Calculated properties

* substitutional V on the Ti site in amorphous TiB2, mean over sites: PBEsol on r2SCAN geometries (remark: not checked against measurements; a learned potential made the glass; sites were chosen for an easy hop of the host's atom) binding energy to a neighboring Ti vacancy (positive = attractive) -0.06 eV, energy barrier for hopping into an adjacent Ti vacancy 2.10 eV, Ea(vacancy hop) − Ea(Ti self-hop), from barrier difference minus vacancy binding 0.42 eV
* Ir on Ti's site in amorphous TiSi, mean over sites: PBEsol on r2SCAN geometries (remark: not checked against measurements; a learned potential made the glass; some hops differ from the host atom's; sites were chosen for an easy hop of the host's atom) binding energy to a neighboring Ti vacancy (positive = attractive) -0.41 eV, Ea(vacancy hop) − Ea(Ti self-hop), from barrier difference minus vacancy binding 0.12 eV
* Hf on Ti's site in amorphous Ti47N33O20, mean over sites: RPBE on r2SCAN geometries (remark: not checked against measurements; a learned potential made the glass; sites were chosen for an easy hop of the host's atom) binding energy to a neighboring Ti vacancy (positive = attractive) 0.24 eV, energy barrier for hopping into an adjacent Ti vacancy 0.93 eV, Ea(vacancy hop) − Ea(Ti self-hop), from barrier difference minus vacancy binding -0.26 eV
* substitutional Y on the Ti site in amorphous Ti47N33O20, mean over sites: PBEsol on r2SCAN geometries (remark: not checked against measurements; a learned potential made the glass; sites were chosen for an easy hop of the host's atom) binding energy to a neighboring Ti vacancy (positive = attractive) 0.34 eV, energy barrier for hopping into an adjacent Ti vacancy 0.49 eV, Ea(vacancy hop) − Ea(Ti self-hop), from barrier difference minus vacancy binding -0.89 eV
* Bi on Ti's site in amorphous TiB2, mean over sites: RPBE on r2SCAN geometries (remark: not checked against measurements; a learned potential made the glass; some hops differ from the host atom's; sites were chosen for an easy hop of the host's atom) binding energy to a neighboring Ti vacancy (positive = attractive) 1.09 eV